First-principles data

Sr4Cu2Zn3 (C2/m) by r²SCAN -> volume per atom 27.3 Å3/atom